Computed values

step BH3* + Cl* → BH2* + HCl* on Rh(111) with a preadsorbed Cl coverage of 6.0 nm⁻², slab area 1.01 × 10⁻¹⁴ cm² per cell by optB88-vdW//rev-vdW-DF2 (remark: the same calculation in rev-vdW-DF2 missed its lab check on clean surfaces' barriers; the barrier may be too high, as the path starts above the reactants' lowest state; the layer rearranges into a higher form than its reference, and a lower one may exist; only an estimate, as no saddle converged; the clean surface's value is doubtful) -> energy of the transition state less that on the clean surface, both relative to the gas 0.75 eV
surface reaction *HBr → *Br + *H on the Mo(110) surface already carrying 3.6 bromine atoms per nm², slab area 1.12 × 10⁻¹⁴ cm² per cell by rev-vdW-DF2 (remark: this method missed its lab check on clean surfaces' barriers; the saddle is mainly another motion than the bond's breaking; the clean surface's value is doubtful) -> energy of the transition state less that on the clean surface, both relative to the gas -0.08 eV
the reaction H2* → 2 H* on Ru(0001) precovered with 1.3 dmpd per nm², 1.59 nm² cell, dmpd: 2,4-dimethylpentadienyl by r2SCAN+rVV10//rev-vdW-DF2 (remark: the same calculation in rev-vdW-DF2 missed its lab check on clean surfaces' barriers; the clean surface's cell may differ in width) -> energy of the transition state less that on the clean surface, both relative to the gas 0.06 eV
reaction HCl* → Cl* + H* on Al-terminated θ-CuAl2(001) precovered with 9.6 Cl per nm², slab area 1.46 × 10⁻¹⁴ cm² per cell by RPBE//rev-vdW-DF2 (remark: the layer has a lower arrangement that the search missed; the surface itself rearranges; may include a further rebuilding of the surface; the clean surface's value is doubtful) -> energy of the transition state less that on the clean surface, both relative to the gas 0.86 eV
reaction Ni(acac)* → Ni* + acac* on Al/Ni-terminated NiAl(110) precovered with 12.8 Al per nm², 0.94 nm² cell, acac: acetylacetonate by RPBE//rev-vdW-DF2 (remark: it binds differently on the clean surface) -> energy of the transition state less that on the clean surface, both relative to the gas -2.12 eV
the reaction MoH2Cp2* → MoH2(cyclo[CCHCHCHCH])(Cp)* + H* on Si-terminated tetragonal MoSi2(112) precovered with 15.7 Si per nm², 1.65 nm² cell by r2SCAN+rVV10//rev-vdW-DF2 (remark: the same calculation in rev-vdW-DF2 missed its lab check on clean surfaces' barriers; the barrier may be far too high, as the path may not begin at the reactant's lowest pose; the surface itself rearranges; the layer rearranges into a lower form than its reference; the search may have missed a lower arrangement of the layer; the layer is metastable; the clean surface's value is doubtful; it binds differently on the clean surface) -> energy of the transition state less that on the clean surface, both relative to the gas 0.42 eV
reaction Ir(EtCp)(cod)* → Ir(cyclo[C(CHCH3)CHCHCHCH])(cod)* + H* on Ir(111) precovered with 1.2 (EtCp) per nm², 1.61 nm² cell, cod: 1,5-cyclooctadiene by optB88-vdW//rev-vdW-DF2 (remark: the same calculation in rev-vdW-DF2 missed its lab check on clean surfaces' barriers; the barrier may be too high, as the path starts above the reactants' lowest state; it binds differently on the clean surface) -> energy of the transition state less that on the clean surface, both relative to the gas 0.29 eV